HfScP₂ in R3̄m, rhombohedral was studied in DFT-PBEsol, where its elastic Debye temperature θ_D equals 438.3 K.
Pt₂NbLi in P4/mmm, tetragonal was studied in DFT-HSE06, where its calculated E_gap equals 0.0 eV.